compound, space group, system, method, remark, result
FeSiO3, C2/c, "(001)-oriented surface, 5.0 Å film", DFT (LDA), -, ionization energy 5.50 eV
MnNiAs, F-43m, "(110) surface, 8.0 Å film", DFT-PBE, -, mean distance to the nearest neighbour 2.397 Å; distance between the film's outermost nuclei 5.981 Å; shortest distance between two atoms 2.351 Å
bcc Sn, -, -, MS2, doubtful, density of states within about 0.4 eV of the Fermi level 0.512 states/eV per atom
LaNbO4, I41/a, "(001) surface, 11.7 Å film", DFT-PBE, -, ionization energy 6.91 eV
D022 VNi3, I4/mmm, "(100)-oriented surface, 7.0 Å film", DFT-PBEsol, -, surface energy 3.01 J/m2
NbSTe, R3m, -, optB86b-vdW, -, theoretical band gap 0.00 eV
Zr3RuW2Si3, -, "(010)-oriented film, about 12 Å thick ({10-10} on the underlying hexagonal axes), with Pt for the outermost Si", DFT-PBE, -, work function 4.12 eV
Na3BP2, P21/c, "substitutional Se on the P site (SeP) (site 2 of 2), 1 in 8", DFT-PBE, -, substitution energy 0.46 eV
MoSeTe, -, "neutral vacant Te site (VTe) in a sheet, 36-atom cell", HSE06@PBE, -, theoretical widest gap near the Fermi level 1.484 eV; theoretical gap between filled and empty levels 1.484 eV
NbW2Mo2, Cm, -, DFT-PBE, -, volume 16.3 Å³/atom
Sn3GeO8, Cmmm, "neutral vacant Sn site (VSn) (site 1 of 2), 48-atom cell", DFT (r2SCAN), -, net spin moment of the cell 4 μB; largest spin moment on one atom 0.508 μB
Hf3MoW2N6, P3, -, MACE-MPA-0 (machine-learned potential), -, volume 11.5 Å³/atom